Crystal & Symmetry & System & Theory & ΔH$_f$ (E$_F$ = E$_{VBM}$ + E$_g$/2) [eV] \\
\hline
Bi$_4$Ta$_2$O$_{11}$ & P$\bar{1}$ & interstitial H atom (H$_{\mathrm{i}}$), Δμ at the growth limit of lowest defect ΔH$_f$ & r2SCAN with HSE06 band edges & 0.20 \\